First-principles data

We ran DFT (r2SCAN) on PdSi (palladium monosilicide) (space group Pnma) (MnP-type, b < a < c, (001)[010] shear, all other stress components relaxed) (remark: the structure may change to another form before the highest stress) and found that its lowest phonon frequency at 14% shear strain (small-supercell wavevectors, translational modes excluded, negative if imaginary) is 1.21 THz.

When InAs (indium arsenide) (space group F-43m) (under uniaxial strain perpendicular to (100), in-plane lattice parameters fixed) is calculated with DFT (r2SCAN), the lowest phonon frequency at 30% tensile strain (small-supercell wavevectors, translational modes excluded, negative if imaginary) is 1.23 THz.

When TiAl3 (titanium trialuminide) (space group I4/mmm) (D022 structure, shear on the (001) plane in the [110] direction, remaining stresses relaxed to zero) is calculated with DFT (r2SCAN), the lowest phonon frequency at 14% shear strain (small-supercell wavevectors, translational modes excluded, negative if imaginary) is 3.14 THz and the lowest phonon frequency at 17.5% shear strain (small-supercell wavevectors, translational modes excluded, negative if imaginary) is 2.13 THz.

We ran DFT (r2SCAN) on CdSe (cadmium selenide) (space group P6_3mc) (wurtzite, uniaxial tension along [0001], all other stress components relaxed) and found that its lowest phonon frequency at 15% tensile strain (small-supercell wavevectors, translational modes excluded, negative if imaginary) is 0.92 THz.

When FeAl (space group Pm-3m) (in shear on (110) along [001], other stresses relaxed) is calculated with DFT (r2SCAN) (remark: a lower, probably false magnetic state was set aside; run without spin, though a magnetic state lies lower at the highest stress), the lowest phonon frequency at 14% shear strain (small-supercell wavevectors, translational modes excluded, negative if imaginary) is 0.77 THz.

When TiSi2 (space group Fddd) (C54 structure, axes b < a < c, in uniaxial strain normal to (010), lateral lattice held) is calculated with DFT (r2SCAN) (remark: past the first instability in r2SCAN), the lowest phonon frequency at 18% tensile strain (small-supercell wavevectors, translational modes excluded, negative if imaginary) is -2.17 THz.

We ran DFT (r2SCAN) on TiO2 (titanium dioxide) (space group P4_2/mnm) (rutile type, shear system (110)[001], other stress components held at zero) (remark: past the first instability in r2SCAN) and found that its lowest phonon frequency at 3.5% shear strain (small-supercell wavevectors, translational modes excluded, negative if imaginary) is -1.76 THz, its lowest phonon frequency at 7% shear strain (small-supercell wavevectors, translational modes excluded, negative if imaginary) is -4.32 THz, its lowest phonon frequency at 14% shear strain (small-supercell wavevectors, translational modes excluded, negative if imaginary) is -7.81 THz and its lowest phonon frequency at 21% shear strain (small-supercell wavevectors, translational modes excluded, negative if imaginary) is -10.70 THz.

We ran DFT (r2SCAN) on CuAl2 (copper dialuminide) (space group I4/mcm) (C16, [001](110) shear, all other σij = 0) and found that its lowest phonon frequency at 17.5% shear strain (small-supercell wavevectors, translational modes excluded, negative if imaginary) is 2.70 THz and its lowest phonon frequency at 22.8% shear strain (small-supercell wavevectors, translational modes excluded, negative if imaginary) is 0.69 THz.

We ran DFT (r2SCAN) on NbAl3 (niobium trialuminide) (space group I4/mmm) (D022 structure, shear on the (001) plane in the [110] direction, remaining stresses relaxed to zero) and found that its lowest phonon frequency at 14% shear strain (small-supercell wavevectors, translational modes excluded, negative if imaginary) is 3.40 THz and its lowest phonon frequency at 17.5% shear strain (small-supercell wavevectors, translational modes excluded, negative if imaginary) is 2.33 THz.

We ran DFT (r2SCAN) on RuSi (ruthenium monosilicide) (space group Pm-3m) (under uniaxial strain perpendicular to (110), in-plane lattice parameters fixed) and found that its lowest phonon frequency at 6% tensile strain (small-supercell wavevectors, translational modes excluded, negative if imaginary) is 2.40 THz.

When TaAl3 (space group I4/mmm) (D022 structure, in hydrostatic tension) is calculated with DFT (r2SCAN), the lowest phonon frequency at 12% mean linear strain (small-supercell wavevectors, translational modes excluded, negative if imaginary) is 1.09 THz.

When IrO2 (iridium oxide) (space group P4_2/mnm) (rutile-type, tension parallel to [001] (other stress components fully relaxed)) is calculated with DFT (r2SCAN) (remark: run without spin, though a magnetic state lies lower at the highest stress; past the first instability in r2SCAN), the lowest phonon frequency at 15% tensile strain (small-supercell wavevectors, translational modes excluded, negative if imaginary) is -1.85 THz.

When ZrN (zirconium nitride) (space group Fm-3m) (under equibiaxial tensile strain in the (100) plane, relaxed along the normal) is calculated with DFT (r2SCAN), the frequency of the softest non-translational phonon mode in a small supercell under 8% biaxial strain (negative values denote imaginary modes) is -0.23 THz.